crystal, space group, theory, shear modulus [GPa], Young's modulus [GPa]
cubic Zr26Pd27Sn27, "F-43m, cubic", r2SCAN, 54, 140
Re2BC, P-3m1, r2SCAN, 283, 687
orthorhombic Cs2NdTbTe4, "Pmma, orthorhombic", r2SCAN, 16, 41
monoclinic Mn2Si(P2O7)2, "C2/c, monoclinic", r2SCAN+U, 42, 101